With r²SCAN, we obtain for an O vacancy in C-type scandium(III) oxide (charge +2, atom: Sc with 5 O at 1.96 to 2.09 Å, 2.3 Å from the defect) a Bader charge of Sc (ground state) of 2.03 e and a change in the Bader charge of Sc (from the perfect crystal) of -0.05 e. Calculations on scandium on a gallium site at an antiphase domain boundary lying on (110) in gallium antimonide (F-43m, cubic) (in the q = 0 charge state) with r²SCAN (VASP) yield a Bader charge of Sc (on the site nearest the fault plane) of 1.5 e, a shortest Sc-Ga distance (on the site nearest the fault plane) of 2.660 Å, a displacement of Sc off its site (on the site nearest the fault plane) of 0.17 Å, a Bader charge of Sc (far from the fault) of 1.5 e, a shortest Sc-Sb distance (far from the fault) of 2.812 Å and a displacement of Sc off its site (far from the fault) of 0.01 Å. With r²SCAN (VASP), we obtain for Si-site Sc at the (111) ISF in silicon (Fd-3m, cubic) (in the q = -1 charge state) a Bader charge of Sc (on the site nearest the fault plane) of 1.5 e, a shortest Sc-Si distance (on the site nearest the fault plane) of 2.604 Å, a displacement of Sc off its site (on the site nearest the fault plane) of 0.06 Å, a Bader charge of Sc (far from the fault) of 1.5 e, a shortest Sc-Si distance (far from the fault) of 2.593 Å and a displacement of Sc off its site (far from the fault) of 0.02 Å. Calculations on single Sc atom on bicrystalline freestanding monolayer h-BN, 21.8° tilt boundary, 5-7 ring structure with B-B bonds (at the site where it settles coming from above) with r²SCAN+rVV10 yield a Bader charge of Sc of 0.75 e, a Hirshfeld moment of Sc of 1.88 μB, a net spin moment of 3 μB, a shortest Sc-N distance of 2.38 Å and a shortest Sc-B distance of 2.57 Å. With r²SCAN, we obtain for Sc on Al's site at the top of the slip by [001] on (110) in RuAl (Pm-3m) (remark: this method probably overstates the magnetism) a Bader charge of Sc (on the site nearest the fault plane) of 1.50 e, a distance from Sc to its nearest atom (on the site nearest the fault plane) of 2.499 Å, a Bader charge of Sc (far from the fault) of 1.50 e and a distance from Sc to its nearest atom (far from the fault) of 2.653 Å. With r²SCAN, we obtain for substitutional Sc solute on the Zn site at a coherent (111) twin boundary in zinc telluride (F-43m, cubic) (twinned by rotation, not reflection, net charge +1) a Bader charge of Sc (on the site nearest the fault plane) of 1.68 e, a distance from Sc to its nearest atom (on the site nearest the fault plane) of 2.784 Å, a Bader charge of Sc (far from the fault) of 1.68 e and a distance from Sc to its nearest atom (far from the fault) of 2.783 Å. Calculations on lone scandium adatom on suspended monolayer 1H-MoSe2 with one Mo vacancy and its entire first Se coordination shell of six atoms also vacant (adatom at its binding site) with r²SCAN+rVV10 yield a Bader charge of Sc of 1.64 e, a Hirshfeld moment of Sc of 0.03 μB, a net spin moment of 1 μB, a shortest Sc-Se distance of 2.56 Å and a shortest Sc-Mo distance of 3.04 Å.